Q: What does GLLB-SC give for half-Heusler TaFeSb (+3% uniaxial deformation along [110], cell otherwise fixed) (remark: doubtful)?
A: The direction-averaged hole mass mh (harmonic mean) is 0.946 m_0.

Task: estimate the PET-MAD-S 1.6 (machine-learned potential) result for Na₂SnPbI₆ (#123) (remark: without LO-TO splitting).
Answer: top zone-centre optical mode 129 cm⁻¹